Within r²SCAN+rVV10, Ba2SiTe4 (space group P21/m) is found to have an average on-site force constant of Ba of 48 N/m, an average on-site force constant of Si of 188 N/m and an average on-site force constant of Te of 83 N/m.
Within r²SCAN+rVV10, SrBi2Te4 (space group R-3m) is found to have an average on-site force constant of Sr of 68 N/m, an average on-site force constant of Bi of 72 N/m and an average on-site force constant of Te of 67 N/m.